We ran HSE06 on KCs2BP2 (I4/mmm) and found that its calculated bandgap is 1.6 eV.